Calculated properties

When a 4-atom Ti cluster on bare RuAl(110) (lowest form found, unreacted with the surface) is calculated with r2SCAN+rVV10 (remark: this method missed its lab check; the program warned about an electronic state; the slab's magnetism may be an artefact), the binding energy per atom against isolated adatoms (positive if bound) is -0.26 eV, the energy to detach one atom as an isolated adatom is -0.43 eV, the energy per atom relative to the bulk metal is -0.47 eV, the binding energy per atom against free atoms (positive if bound) is 5.34 eV and the energy to split into adsorbed clusters of 2 and 2 atoms is -0.67 eV.
When gaseous Zn(OH)(dmap) (name: (1-dimethylamino-2-propoxo)(hydroxo)zinc) is calculated with binary-encounter-Bethe (BEB) theory on G0W0 levels//ωB97X-D3(BJ) (remark: not checked against measurements), the total electron-impact ionization cross section at 10 eV is 0.121 Å², the total electron-impact ionization cross section at 12 eV is 0.817 Å², the total electron-impact ionization cross section at 15 eV is 2.64 Å², the total electron-impact ionization cross section at 20 eV is 6.99 Å², the total electron-impact ionization cross section at 30 eV is 13.8 Å² and the total electron-impact ionization cross section at 50 eV is 20.2 Å².
We ran ωB97X-D3(BJ) on gaseous Pt(NH2NH)F5 (remark: a species has a lower, rearranged form) and found that its dipole moment is 9.65 D.
When the ligand transfer F* + Si(CH3)4 → CH3* + SiF(CH3)3, which hands CH3 to a top Zr atom (originally bonded to 6 F) on amorphous ZrF4 (1.39 nm² cell) is calculated with r2SCAN+rVV10 (remark: not checked against measurements; one site of one small amorphous model), the adsorption energy before reaction (negative if bound) is -0.48 eV, the reaction energy (from the separated reactants to the separated products) is 0.80 eV, the reaction energy (from the separated reactants to the adsorbed products, before desorption) is -0.18 eV and the desorption energy of the gaseous product is 0.97 eV.
When an O atom (neighbours Zn at 1.94 Å (which has 4 O), Zn at 1.97 Å (4 O), Zn at 1.98 Å (4 O), Zn at 2.05 Å (3 O); 2.85 Å from the defect) at an O vacancy (charge 0; the missing O was bonded to 4 Zn; nearest metals Zn at 1.3 Å, Zn at 1.7 Å, Zn at 1.8 Å, Zn at 2.9 Å and Zn at 3.5 Å) in non-crystalline Ga-Zn oxide of metal composition Ga:Zn = 1:5 is calculated with DFT (r2SCAN) (remark: not checked against measurements; a learned potential made the glass; with the core hole its sign may differ), the initial-state O 1s binding-energy shift (relative to its element's mean in the defect-free film) is -0.33 eV and the initial-state O 1s binding-energy shift (relative to the same atom without the defect) is -0.39 eV.
When a C atom (bonded to 3 H and N; one of 8 alike) of intact adsorbed Sn(NMe2)4 on hydroxylated (-111) face of monoclinic-phase HfO2 bearing 2.3 terminal and 2.3 bridging OH groups per square nanometer (coverage 0.76 per nm²) is calculated with r2SCAN+rVV10 (remark: at best metastable, as a reacted form is lower), the shortest bond length C-H is 1.09 Å, the longest bond length C-H is 1.10 Å, the bond length C-N is 1.45 Å and the height above the adsorbate-free surface's top heavy atom is 4.2 Å.
We ran RPBE//rev-vdW-DF2 on Cl_ad on the Si-terminated NiSi2(111) slab already bearing 5.2 CH3 adsorbates per nm² (1.15 nm² cell) (remark: the same calculation in rev-vdW-DF2 missed its lab check on clean surfaces) and found that its adsorption energy (negative if bound) is -3.05 eV and its change in adsorption energy from the clean surface (positive if weaker) is 0.16 eV.
We ran HSE06 ΔSCF on an O atom (bonded to 1 Si at 1.61 Å and 1 Zr at 1.94 Å with an angle of 136°; 2.8 Å from the defect's centre; 0.4 Å into the amorphous SiO2 from the interface) at an O vacancy (charge 0; 0.3 Å into the amorphous ZrO2 from the interface) in a stack of amorphous SiO2 with an amorphous ZrO2 overlayer (remark: atoms' shifts narrowly missed their lab check; one small model of the interface; includes this model's interface dipole) and found that its core-level O 1s binding-energy shift (relative to the mean line inside the amorphous ZrO2 without the defect) is 0.15 eV.